Tb2Ni2O7 (Fd-3m) by r²SCAN+U -> G-modulus 114 GPa, modulus of elasticity in tension 290 GPa
Y2MgCS2 (P-3m1) by HSE -> net magnetic moment μ 0.00 μB per atom
boron trioxide-II by r²SCAN -> mean linear thermal expansion coefficient at 300 K within the full quasi-harmonic approximation (r2SCAN) 3.7 10⁻⁶/K, fraction of the positive contribution to thermal expansion canceled by modes with negative Grüneisen parameters at 300 K (r2SCAN) 0.00 % [lab value: B2O3 (amorphous): linear thermal expansion coefficient = 15.2 10⁻⁶/K]
orthorhombic Cd2GaSbS2 (1 3 0) (Cmc2_1) by r²SCAN+rVV10 -> E_surf 0.51 J/m^2
trigonal ZnInSe2 (P3m1) by r²SCAN -> net magnetic moment μ 0.00 μB per atom
orthorhombic La2Cu2O5 (Pbam) by r²SCAN+U -> ΔHf -2.45 eV atom⁻¹
tetragonal Sc3Rh4Al (P4/mmm), spin-orbit: if heavy by r²SCAN with the coupling to phonons -> γ (r2SCAN, with SOC correction if any) 5.53 mJ/(mol K²)
Cd2AsI (Pmn21) by HSE -> calculated minimum direct band gap 0.52 eV, calculated band gap including spin-orbit coupling 0.51 eV
orthorhombic NaSiB3 (Pnma), carriers: electrons by full matrix elements in PBEsol, on HSE06's bands -> electron mobility calculated with full electron–phonon matrix elements 94 cm²/Vs
trigonal MnAlAsO6 (P312) by r²SCAN+U -> net magnetic moment μ 0.00 μB per atom
monoclinic vanadium dioxyfluoride (Cc) by r²SCAN+U -> volume per atom 12.2 Å3/atom
orthorhombic Zr2NbBeB5 (Amm2) by r²SCAN -> ΔHf -0.91 eV atom⁻¹
Ti8N7 (Fmmm) by isotropic Eliashberg theory in PBEsol -> isotropic Migdal–Eliashberg critical temperature 2.1 K
GaAl3Sb4 (P-43m) by strained cells' levels (r²SCAN, without spin-orbit coupling) -> deformation potential constant for holes 2.2 eV
monoclinic In4Ge(PF6)4Cl2 (C2) by r²SCAN+rVV10 -> ΔHf -2.48 eV atom⁻¹
trigonal La3CuNi2O9 (P-3c1), wavelength: 633, thickness: 10 by r²SCAN -> b* color value (+ yellow, − blue) 12, C*ab 12, solar-weighted absorptance of a planar surface 66 %, light transmittance τv of a layer of thickness 10 nm under daylight illumination 49 %, spectral width of the hyperbolic region 0.00 eV, 633 nm reflectivity contrast between light polarizations 2 points
tetragonal Ni2Pd3 (P4/nmm) by r²SCAN -> volume per atom 13.3 Å3/atom
Na2Ge3P3 (C2/m), (001) surface by r²SCAN -> E_surf 0.29 J/m^2
orthorhombic Al2SiO5 (Cmc2_1) by r²SCAN -> bulk modulus B0 93 GPa [lab value: Al2SiO5 (sillimanite, Pnma): bulk modulus = 166.4 GPa (single crystal, Reuss average from single-crystal constants, Brillouin scattering)]
monoclinic HgTe3 (C2), temperature: 300, bands: hse06, carriers: electrons, doping: 19 by phonons at Γ and the response to a field (r²SCAN+rVV10) -> effective polar optical phonon energy ħω_po 11 meV
orthorhombic HoScHg (0 1 3) (Pnma) by GGA-PBEsol -> E_surf 1.33 J/m^2
HfMo2O8 (P213) by r²SCAN+rVV10 -> bulk modulus B0 92 GPa
AgAlGeSe4 (I-4) by Boltzmann equation in r²SCAN+rVV10 -> fraction of the phonon thermal conductivity carried by interband tunneling at 300 K (r2SCAN BTE) 3.13 %, ratio of κL in the most conductive direction to that in the least conductive at 300 K (Boltzmann transport, r²SCAN) 1.01, smallest principal value of the lattice thermal conductivity tensor at 300 K from r²SCAN with van der Waals interactions 2.20 W/(m K), average relative linewidth ⟨Γ/ω⟩ at 300 K from the r2SCAN phonon Boltzmann equation 1.90 %, BTE-calculated mean phonon thermal conductivity κph at 300 K using the r²SCAN functional 2.20 W/(m K)
cubic perovskite barium stannate by Boltzmann equation in r²SCAN -> fraction of the phonon thermal conductivity carried by interband tunneling at 300 K (r2SCAN BTE) 4.00 %, ratio of κL in the most conductive direction to that in the least conductive at 300 K (Boltzmann transport, r²SCAN) 1.00, minimum over directions of the lattice thermal conductivity κl at 300 K from r2SCAN Boltzmann transport 8.42 W/(m K), average relative linewidth ⟨Γ/ω⟩ at 300 K from the r2SCAN phonon Boltzmann equation 2.30 %, BTE-calculated mean phonon thermal conductivity κph at 300 K using the r²SCAN functional 8.42 W/(m K) [lab value: thermal conductivity = 9.7 W/(m K) (ceramic, 298 K, 95% dense, laser flash)]
orthorhombic K5O (0 0 1) (Pmmn) by r²SCAN -> WF 2.33 eV
trigonal Te4S (P3_221), temperature: 300, bands: hse06, carriers: holes, doping: 19 by AMSET without the carriers' screening of phonons (r²SCAN's bands fitted to HSE06's, with spin-orbit coupling) -> Seebeck coefficient calculated with AMSET at 300 K and a hole concentration of 10¹⁹ cm⁻³ 260 μV/K, (S²σ)_max for hole doping (AMSET, T = 300 K) 15.4 μW/(cm K²), maximum p-type power factor along the best axis at 300 K from AMSET 22.9 μW/(cm K²), AMSET peak σS² along the most favorable axis divided by σS² along the least favorable axis at equal p-type doping and 300 K 1.9, figure of merit zT at 300 K and optimal hole doping, using an assumed value of κl 0.32
rhombohedral BiInGe2Te6 (R3) by r²SCAN+rVV10 -> ΔHf -0.23 eV atom⁻¹
orthorhombic nitronium hexafluoroantimonate (0 1 0) (Cmmm) by r²SCAN+rVV10 -> ionisation energy 9.96 eV
orthorhombic CaHgTi2O6 (Cmcm) by r²SCANh (remark: without LO-TO splitting) -> highest Γ-point phonon frequency 811 cm-1
hexagonal YBeAl (P-6m2) by GGA-PBEsol -> net magnetic moment μ 0.00 μB per atom
monoclinic MoB2O6 (C2) by HSE06, of the electrons alone, at long wavelengths -> RI 1.531, refractive index anisotropy (Δn) 0.164
rhombohedral TlGaO2 (R32) by a fit to the RPA's screening (on r²SCAN's bands) -> inverse screening length μ 1.31 Å⁻¹